Simulation summary

Br on the Cl site in ZnN₄H₈Cl₂ (space group C2/m) (1 out of 6) was studied in DFT-LDA (remark: doubtful: it includes the strain energy of another functional's geometry), where its energy of substitution equals 0.26 eV. Hg on the Ga site (site 2 of 2) in ordered In₀.₆Ga₀.₄As₀.₈Sb₀.₂ (space group R3m) (1 out of 8) was studied in MACE-MPA-0 (machine-learned potential), where its energy of substitution equals 0.71 eV. michenerite (BiPdTe) was studied in DFT (PBEsol), where its atomic volume equals 24.5 Å3/atom. A neutral Se vacancy (site 4 of 5) in Be2Zn3Se5 (space group R3m) (40-atom cell) was studied in r2SCAN meta-GGA, where its calculated max. energy gap near EF equals 1.463 eV and its calculated electronic gap between occupied and empty levels equals 1.463 eV. Within r2SCAN meta-GGA, AuYSi (space group P6₃/mmc) is found to have a lattice parameter along the a axis of 4.245 Å and a lattice parameter c of 7.964 Å. Within HSE06 hybrid DFT, CdAg₃RbC₆N₆ (space group P312) is found to have a calculated max. energy gap near EF of 3.836 eV and a calculated electronic gap between occupied and empty levels of 3.836 eV. Within rVV10, a sheet of InRhF6 (space group C2/m) (3 layers) (remark: doubtful) is found to have a reciprocal of the direction-averaged inverse hole effective mass of 5.291 m₀. Within HSE06 hybrid DFT, SrSiAs₂O₈ (space group C2/m) (remark: doubtful: it includes the strain energy of another functional's geometry) is found to have a formation energy per atom of -2.05 eV atom⁻¹. Within WC, V substituting for Mn in MnCoGe (space group P63/mmc) (25% V) (remark: doubtful) is found to have an electronic density of states near the Fermi level (within about 0.4 eV) of 0.867 states/eV per atom, a spin polarization near the Fermi level of -14.61 %, a total spin moment per cell of 7.815 μ_B and a maximum local spin moment of 2.585 μ_B. The (100) face of AgAu₂Mn (space group I4̄m2) (4.0-Å-thick slab) was studied in DFT (PBEsol), where its vacuum work function equals 4.71 eV. Within DFT (PBEsol), perovskite OsNaO₃ (remark: without LO-TO splitting) is found to have a maximum zone-center phonon frequency (no LO-TO splitting) of 744 cm⁻¹. Within DFT (PBEsol), ordered BeZnTe₁.₅Se₀.₅ (space group Pm) is found to have a formation energy per atom of -0.42 eV atom⁻¹. Within HSE06 hybrid DFT, the (110) surface of BaCuSn (space group C2/m) (8.3 Å film) is found to have an electronic density of states near the Fermi level (within about 0.2 eV) of 0.597 states/eV per atom. Within MS-PBEl, In on the Sb site in VZr₆Sb₂ (space group P31m) (1 out of 6) is found to have an electronic density of states near the Fermi level (within about 0.4 eV) of 0.891 states/eV per atom. PbSr₃Sb₂O (space group I4mm) was studied in LAK (remark: doubtful: it includes the strain energy of another functional's geometry), where its ΔH_mix relative to Sr₄Sb₂O (I4mm) and Pb₄Sb₂O (I4mm) equals -73.20 meV atom⁻¹. Within DFT (PBEsol), MgHfPd2 (space group Fm-3m) is found to have an electronic density of states near the Fermi level (within about 0.4 eV) of 0.595 states/eV per atom. A neutral In-on-Ga antisite (site 2 of 2) in In3Ga2Al2P7 (space group R3m) (42-atom cell) was studied in r2SCAN meta-GGA, where its avg. 1NN radial relaxation around the defect (+ outward, − inward) equals 0.141 Å and its greatest distance moved by any host atom equals 0.154 Å. Within r2SCAN meta-GGA, O on the N site in anti-ReO3-type Na₃N (1 out of 8) is found to have a lattice parameter along the a axis of 4.697 Å, an average distance from the dopant site to its 6 nearest neighbors of 2.343 Å and a ΔV_atom/V_atom of -0.787 %. Cd₄BeS₅ (space group I4̄) was studied in SevenNet-0 (machine-learned potential), where its bulk modulus B0 equals 57 GPa. Within GW (G0W0@r²SCAN), a sheet of GaSeF (space group Pnnm) (2 layers) is found to have a calculated energy gap of 5.10 eV. Mn substituting for Pt in Y3Pt2AuZn3 (space group P31m) (1 in 6) was studied in r²SCAN+rVV10, where its energy of substitution equals 3.00 eV. Within rev-vdW-DF2, the (100) face of Cu₂LuSi₂ (space group I4/mmm) (7.7-Å-thick slab) (remark: doubtful: it includes the strain energy of another functional's geometry) is found to have a specific surface energy of 1.87 J m-2. Within sX-LDA, the (100) face of Al₃As₂Sb (space group Pmn2₁) (12.4-Å-thick slab) is found to have a calculated energy gap of 1.31 eV. Within optB88-vdW, the (100) face of IrZrP (space group Pnma) (13.0-Å-thick slab) (remark: doubtful: it includes the strain energy of another functional's geometry) is found to have a specific surface energy of 2.77 J m-2.